PBEsol run on FeBi2HfO6 [P2_1/c, no. 14], Pb substituting for Bi, substituted fraction x = 1/8 finished: total spin moment ms of the cell = 17 μB, max. atomic spin moment ms = 3.576 μB
OFR2 run on CaGa4O7 [C2/c, no. 15], Pb substituting for Ga (site 2 of 2), substituted fraction x = 1/8 finished: total spin moment ms of the cell = 0.944 μB, max. atomic spin moment ms = 0.186 μB
r2SCAN run on AlSb [F-43m], Ge substituting for Al, 1 in 27 (remark: doubtful) finished: total spin moment ms of the cell = 0.250 μB, max. atomic spin moment ms = 0.030 μB
PBEsol run on Al2SiTe [I-42d, no. 122], Ge substituting for Al, substituted fraction x = 1/16 (remark: doubtful) finished: total spin moment ms of the cell = 0.330 μB, max. atomic spin moment ms = 0.054 μB
PBEsol run on K3Ta2BiO9 [P-3m1, no. 164], Zr substituting for Ta, substituted fraction x = 1/4 (remark: doubtful) finished: total spin moment ms of the cell = 0.231 μB, max. atomic spin moment ms = 0.033 μB
r2SCAN run on La3Fe5O12 garnet, Ba substituting for La, substituted fraction x = 1/12 finished: total spin moment ms of the cell = 99 μB, max. atomic spin moment ms = 4.113 μB
SCAN+rVV10 run on tetragonal double perovskite Sr2ZnWO6, Sc substituting for Sr, substituted fraction x = 1/6 finished: total spin moment ms of the cell = 1.001 μB, max. atomic spin moment ms = 0.308 μB
HSE06 run on Ag3Mn3VSe8 [R-3m, no. 166], neutral Se vacancy (6-fold site), 30-atom supercell finished: total spin moment ms of the cell = 28 μB, max. atomic spin moment ms = 4.360 μB
r²SCAN+rVV10 run on Ba2SeTe [P4/mmm, no. 123], neutral Ba vacancy (next to 4 Se and 2 Te), 32-atom supercell (remark: doubtful: the moment doesn't fit the electron count, so bands are partly filled on this k-mesh) finished: total spin moment ms of the cell = 1.787 μB, max. atomic spin moment ms = 0.253 μB
PBEsol run on Cd3Zn2S2Se3 [Cm, no. 8], As substituting for Se (next to 1 Cd and 3 Zn), substituted fraction x = 1/9 (remark: doubtful: the moment doesn't fit the electron count, so bands are partly filled on this k-mesh) finished: total spin moment ms of the cell = 0.545 μB, max. atomic spin moment ms = 0.090 μB
PBEsol run on AlN [F-43m, no. 216], Mo substituting for Al, substituted fraction x = 1/16 (remark: doubtful: the moment doesn't fit the electron count, so bands are partly filled on this k-mesh) finished: total spin moment ms of the cell = 2.778 μB, max. atomic spin moment ms = 1.302 μB
Hartree-Fock run on Ag3PO4 [P-1, no. 2], Co substituting for Ag (4-fold site), substituted fraction x = 1/12 (remark: doubtful: the moment doesn't fit the electron count, so bands are partly filled on this k-mesh) finished: total spin moment ms of the cell = 3 μB, max. atomic spin moment ms = 2.800 μB
AM05 run on CdZn3O4 [Pmm2, no. 25], Ni substituting for Zn (site 2 of 2), substituted fraction x = 1/12 finished: total spin moment ms of the cell = 2.045 μB, max. atomic spin moment ms = 1.529 μB
PBEsol run on Nowotny–Juza LiZnAs, neutral As vacancy, 48-atom supercell (remark: doubtful) finished: total spin moment ms of the cell = 0.330 μB, max. atomic spin moment ms = 0.015 μB
r2SCAN run on 2H-ScCuO2 [P6_3/mmc, no. 194], Pt substituting for Cu, substituted fraction x = 1/8 finished: total spin moment ms of the cell = 1 μB, max. atomic spin moment ms = 0.257 μB
OFR2 run on CdGaNO [Pca2_1, no. 29], Hg substituting for Ga, substituted fraction x = 1/8 finished: total spin moment ms of the cell = 1 μB, max. atomic spin moment ms = 0.380 μB